DFT results

PBEsol run on cubic SrCaHfZrO6 (space group F-43m), P = 12 GPa (remark: doubtful) finished: hole eff. mass (directional harmonic avg.) = 1.183 mₑ